{"formula": "amorphous indium-gallium oxide (1:5 In:Ga)", "case": "Ga atom (bonded to 4 O; 2.76 Å from the defect) at an O vacancy holding one H (charge -1; as H on metal; the missing O was bonded to 1 In and 2 Ga; nearest metals In at 1.9 Å, Ga at 2.0 Å, Ga at 2.8 Å, Ga at 3.5 Å and Ga at 3.6 Å)", "xc": "LAK on r²SCAN geometries", "remark": "such values missed their lab check; a learned potential made the glass; it may ionize in a larger cell; metals trap two of the electrons, and in HSE06 such forms are almost never as stable as charge +1", "⁷¹Ga quadrupolar coupling constant C_Q [MHz]": 19.7}